r2SCAN+SOC gives Tl2PtCl4Br2 (space group I4/mmm) a conduction-band effective mass of 0.65 m_e.

LDA+U predicts that K2VCl3F (0 1 0) (space group Immm) (7.3 Å thick film) (remark: not the ground state) has a magnetic moment of 0.43 μB per atom.

HSE12 gives ScAgZrSe4 (space group Imma) a calculated largest gap near EF of 1.317 eV and a calculated energy of the lowest unoccupied state relative to the highest occupied state of 1.317 eV.

mBEEF predicts that the (010) surface of GeSi5 (space group P21/m) (5.8 Å film, hydrogen-capped) has a calculated direct band gap of 1.929 eV.

TM gives neutral Bi_Te (site 2 of 2) in Ag5BiTe6 (space group C2/m) (relative to the pure elements, supercell of 36 atoms) (remark: doubtful: it includes the strain energy of another functional's geometry) a ΔEf of 0.31 eV.

MACE-MPA-0 (machine-learned potential) predicts that ScZr2Ni2 (space group P4/mbm) has a volume of 18.0 Å³/atom.

PBEsol+SOC gives the (11-20) surface of AuCrTe2 (space group R-3m) (3.9 Å film) a magnetic moment of 0.75 μB per atom.

r2SCAN gives TiRu3Al2 (space group Cmmm) an E_f of -0.80 eV per atom.

r2SCAN+rVV10 predicts that Sc3C (space group R-3m) (remark: doubtful: it includes the strain energy of another functional's geometry) has an E_f of -0.39 eV per atom.

r2SCAN gives Ge_N (6-fold site) in wurtsalt ZnZrN2 (on 1 of 18 sublattice sites) (remark: doubtful) a calculated largest gap near EF of 0.843 eV.

PBEsol predicts that a (100) film of VRh8 (about 8 Å thick ({110} on the underlying cubic axes), with Ni for the outermost Rh) has a magnetic moment of 0.13 μB per atom.

r2SCAN gives LaAuS2 (0 0 1) (space group Pmma) (5.8 Å thick film) an E_vac − E_CBM of 3.02 eV.

HISS predicts that a sheet of InGaSTe (space group R3m) (2 layers) has a calculated band gap Eg of 2.03 eV.

HSE06 predicts that GaB3N3P (11-20) (space group P3m1) (4.3 Å thick film) has a surface energy of 0.69 J/m^2.

r2SCAN+SOC gives a two-dimensional (2D) nanosheet of TaS2 an electronic density of states near the Fermi level (within about 0.4 eV) of 0.474 states/eV per atom.

HSE06 gives neutral Ru_Mo (next to 2 C and 1 N) in Mo2Ru2CN (space group Pm) (36-atom supercell) an electronic density of states near the Fermi level (within about 0.4 eV) of 0.419 states/eV per atom.

r2SCAN gives Si_C (site 2 of 6) in Ta3TiV2C6 (space group P3m1) (on 1 of 24 sublattice sites) a length of lattice vector a of 3.105 Å, a c of 15.08 Å, a mean dopant-site bond length (CN = 6) of 2.367 Å and a volumetric strain based on volume per atom of 2.346 %.

r2SCAN+SOC predicts that the (110) surface of AuAg8 (space group I4/mmm) (6.1 Å film) (remark: doubtful: the k-mesh, or the interpolation on it, may be too coarse) has an electronic density of states near the Fermi level (within about 0.2 eV) of 0.324 states/eV per atom.

PET-OMAD-S (machine-learned potential) predicts that BaPtZn3 (1 0 0) (space group I4mm) (8.8 Å thick film) (remark: doubtful: the cells may differ in a second way, such as a distortion that only some of them made, so their differences needn't come from the stated change) has a surface energy of 0.59 J/m^2.

LDA gives a two-dimensional (2D) nanosheet of Ge3Te4 (space group R-3m) (number of layers: 1) (remark: doubtful: it includes the strain energy of another functional's geometry) an E_f of -0.01 eV per atom.

r2SCAN gives BaFeCoP2 (1 0 0) (space group I-4m2) (3.7 Å thick film) an electronic density of states near the Fermi level (within about 0.2 eV) of 0.379 states/eV per atom, a spin polarization P close to the Fermi level of 10.57 % and a largest single-site spin moment (m_max) of 2.671 Bohr magnetons.

HSE06+D3 gives a two-dimensional (2D) nanosheet of ZrSnS4 (space group Pmc2_1) (number of layers: 1) a calculated direct band gap of 1.844 eV.

r2SCAN predicts that scheelite-type CaMoO4 (0 0 1) (space group I4_1/a) (8.5 Å thick film) has a VBM depth below vacuum of 7.75 eV.

PBEsol gives Bi_Sn in SnTe3 (space group P4/mmm) (on 1 of 8 sublattice sites) an electronic density of states near the Fermi level (within about 0.4 eV) of 0.466 states/eV per atom.

r2SCAN gives Pt_Pd in Y3PdAg2 (space group P-3m1) (on 1 of 6 sublattice sites) a ΔE_sub of -0.95 eV.

r2SCAN gives neutral V_Cs (next to 4 Cs, 3 Cu, 4 Rb and 3 Sb) in Cs3Rb2CuSb2 (space group R-3m) (relative to the pure elements, supercell of 32 atoms) a ΔEf of 1.13 eV.

HSE12s gives ScHf2Rh4Zn (10-10) (space group R-3m) (3.9 Å thick film) a calculated band gap Eg of 0.00 eV.

r2SCAN predicts that the (010) surface of Ti4Fe2As3 (space group Amm2) (5.5 Å film) (remark: doubtful) has a surface energy of 1.80 J/m^2.

r2SCAN gives MnCuGa (space group P-62m) an E_f of -0.16 eV per atom.

r2SCAN gives Ga4AlAs5 (1 0 0) (space group Imm2) (8.1 Å thick film) an E_vac − E_CBM of 3.94 eV.

PBEsol gives ScGaAl2O6 (10-10) (space group P-3m1) (8.2 Å thick film) a calculated band gap Eg of 2.41 eV.

MACE-MPA-0+D3(BJ) (machine-learned potential) gives In2Al2Se3Te (space group Pm) a volume of 28.8 Å³/atom.